Q: What does HSE03 give for Ba2ZnCdO2Se2 (Pm, #6) (remark: doubtful: it includes the strain energy of another functional's geometry)?
A: The energy of mixing from BaZnOSe and BaCdOSe in the Pm structure is 8.973 meV/atom.